Simulation summary

compound, system, theory, remark, interatomic distance between bonded O and Si atoms [Å], O–Mo(ads) bond length [Å]
(101) face of alpha-cristobalite SiO2 carrying 4.9 hydroxyls per square nanometre as single silanols, "surface O atom (bonded to Si, and to Mo of the adsorbate; 0.3 Å below the adsorbate-free surface's top heavy atom) beside the adsorbed product of the step O-Mo(NtBu)2(NMe2)* + H → O-Mo(NtBu)2* + HNMe2 (earlier: Mo(NtBu)2(NMe2)2 binds at O-H and loses NMe2 as HNMe2), coverage 0.61 × 10¹⁴ cm⁻²", r²SCAN+rVV10, the product may have lower forms, 1.60, 1.95